Calculated properties

With RPBE on rescaled PBEsol geometries, we obtain for a free-standing 0.2 nm thick (111) film of Ni (space group Fm-3m) (1 atomic layer) (remark: not checked against measurements) an excess energy over the bulk crystal (0 K) of 1.136 eV/atom and an excess energy per nominal surface area (0 K) of 1.67 J/m².

Calculations on a pair made of a Ga substitutional on Al and a vacancy on the O sublattice in alpha-Al2O3 (net spin 1 μB at charge +1 and 0 μB at charge 0) with HISS (remark: one charge is never the lowest (negative U)) yield a mass-weighted displacement ΔQ between the charge states (+1/0) of 4.21 amu^½ Å and a largest displacement of an atom between the charge states (+1/0) of 0.48 Å.

With G0W0@ωB97X-D3(BJ)//ωB97X-D3(BJ), we obtain for gaseous MoCl4(OH) (name: tetrachloro(hydroxo)molybdenum) (remark: not checked against measurements) a binding energy of occupied level 7 (counted from the highest, with levels of like energy grouped) of 13.2 eV, a binding energy of occupied level 8 (counted from the highest, with levels of like energy grouped) of 13.4 eV, a binding energy of occupied level 9 (counted from the highest, with levels of like energy grouped) of 13.6 eV, a binding energy of occupied level 10 (counted from the highest, with levels of like energy grouped) of 14.3 eV, a binding energy of occupied level 11 (counted from the highest, with levels of like energy grouped) of 14.3 eV and a binding energy of occupied level 12 (counted from the highest, with levels of like energy grouped) of 14.4 eV.

Calculations on Si3Ge (P-4m2) with B on 0.521% of the Si sites (1.9×10²⁰ cm⁻³) (ordered alloy, periodic array of neutral dopants, site beside 4 Si, at the undoped r2SCAN lattice, site symmetry -42m, no spin-orbit coupling) with TASK on r²SCAN geometries (remark: the same calculation in HSE06 missed its lab check; another form is close in energy, and other methods may prefer it) yield an optical effective mass along c (undoped host with as many holes in rigid bands) of 0.283 m_e and an optical effective mass perpendicular to c (undoped host with as many holes in rigid bands) of 0.288 m_e.

With PBEsol on HSE06 geometries, we obtain for a pair made of a Ga substitutional on Al and an Y substitutional on Al in AlN (charge +1, spin 1/2, about C1 symmetry, nucleus: Al with 4 N at 1.85 to 1.91 Å, 1.91 Å from the atom with the most spin) (remark: the isotropic part lacks core polarization) an isotropic ²⁷Al hyperfine coupling a of -16.1 MHz and an axial ²⁷Al hyperfine coupling b (A∥ = a + 2b) of 0.34 MHz.

Calculations on the reaction Mo(N(CH3)2)3* → Mo(N(CH3)2)2* + N(CH3)2* on Mo/Si-terminated tetragonal MoSi2(110) with harmonic transition-state theory on RPBE//rev-vdW-DF2 yield a log10 of the forward rate constant in s⁻¹ (200 °C) of 1.9, a log10 of the forward rate constant in s⁻¹ (300 °C) of 3.7, a log10 of the forward rate constant in s⁻¹ (400 °C) of 5.0 and a log10 of the backward rate constant in s⁻¹ (300 °C, per site at unit coverages) of 2.6.

With rev-vdW-DF2, we obtain for PH2(ads) → PH(ads) + H(ads) on Al/Cu-terminated θ-CuAl2(101) (remark: this method missed its lab check) an activation barrier from the adsorbed reactant of 0.72 eV.

Calculations on an O atom (bonded to 1 Ga and 3 Zn; 3.97 Å from the defect) at an O vacancy holding one H (charge +1; as H on metal; the missing O was bonded to 2 In and 2 Zn; nearest metals Zn at 1.9 Å, In at 2.0 Å, Zn at 2.3 Å, In at 2.4 Å and Ga at 3.4 Å) in amorphous InGaZnO4 generated with a cooling rate of 3 K/ps with HSE06 on r²SCAN geometries (remark: such values missed their lab check; a learned potential made the glass; the sign means little, as η is near 1) yield a quadrupole coupling C_Q of ¹⁷O of -2.96 MHz.

With HISS, we obtain for Zn on Hf's site in HfSiO4 (space group I41/amd) (net spin 2 μB at charge +2 and 1 μB at charge +1) (remark: the same atoms are lower as another defect; such values missed their lab check) an effective phonon energy (charge +2, along the +2/+1 configuration coordinate) of 30 meV, a relaxation energy (charge +1, from the geometry of charge +2) of 1.66 eV, a Huang Rhys factor (charge +1, from the geometry of charge +2) of 43, an effective phonon energy (charge +1, along the +2/+1 configuration coordinate) of 34 meV and an emission width at 0 K (electron capture at charge +2) of 0.63 eV.

With binary-encounter-Bethe (BEB) theory on G0W0 levels//ωB97X-D3(BJ), we obtain for gaseous TiCl3(acac) (name: (acetylacetonato)trichlorotitanium) (remark: not checked against measurements) a total electron-impact ionization cross section at 10 eV of 0.0141 Å², a total electron-impact ionization cross section at 12 eV of 0.837 Å², a total electron-impact ionization cross section at 15 eV of 4.15 Å², a total electron-impact ionization cross section at 20 eV of 10.6 Å², a total electron-impact ionization cross section at 30 eV of 19.8 Å² and a total electron-impact ionization cross section at 50 eV of 27.4 Å².

With r²SCAN, we obtain for a pair made of a C substitutional on As and a Te substitutional on As in GaAs (charge 0, atom: C with 4 Ga at 2.02 to 2.05 Å, part of the defect) a Bader charge of C (ground state) of -1.24 e.

Calculations on the ZrSSe/HfSe2 heterobilayer (ZrSSe on top, ordered S-Zr-Se from the bottom) under interlayer sliding from AbC AcB to AbC BaC stacking (sites lettered from the bottom, anions in capitals, strained to a common lattice) with LDA (remark: not checked against measurements) yield a lattice constant of 3.666 Å.

Calculations on the elementary step HCOOH(ad) → HCOO(ad) + H(ad) on acac-modified Rh(111) (ligand density 1.9 nm⁻²) (1.57 nm² cell, acac: acetylacetonate) with RPBE//rev-vdW-DF2 yield an activation barrier from the adsorbed reactant of 0.40 eV and a reverse activation barrier from the separately adsorbed products of 0.65 eV.

With rev-vdW-DF2, we obtain for the reaction Ti(N(CH3)2)4(g) + 1/3 Si3H8(g) → TiSi(s) + 4 CH3NCH2(g) + 10/3 H2(g) (remark: this method missed its lab check, putting depositions too far uphill) an electronic reaction energy of 4.81 eV, a reaction free energy with each gas at 1 bar (200 °C) of 0.29 eV, a reaction free energy with each gas at 1 bar (300 °C) of -0.50 eV and a reaction free energy with each gas at 1 bar (400 °C) of -1.29 eV.

With harmonic transition-state theory on r²SCAN+rVV10//rev-vdW-DF2, we obtain for the elementary step MoO2Cl2* → MoOCl2* + O* on CO-covered Mo(321) with 7.2 preadsorbed CO per nm² (1.11 nm² cell) (remark: the same calculation in rev-vdW-DF2 missed its lab check on clean surfaces' barriers; the layer rearranges into a higher form than its reference, and a lower one may exist; it may split as it lands; may be too fast, as any rise to the separated fragments isn't counted) a log10 of the forward rate constant in s⁻¹ (200 °C) of 8.1, a log10 of the forward rate constant in s⁻¹ (300 °C) of 9.0 and a log10 of the forward rate constant in s⁻¹ (400 °C) of 9.6.

Calculations on gaseous AsH(NH2) (name: amidohydridoarsenic) with binary-encounter-Bethe (BEB) theory on G0W0 levels//ωB97X-D3(BJ) (remark: not checked against measurements) yield a total electron-impact ionization cross section at 50 eV of 7.43 Å², a total electron-impact ionization cross section at 70 eV of 7.54 Å², a total electron-impact ionization cross section at 100 eV of 7.09 Å², a total electron-impact ionization cross section at 200 eV of 5.37 Å², a total electron-impact ionization cross section at 500 eV of 3.04 Å² and a total electron-impact ionization cross section at 1000 eV of 1.81 Å².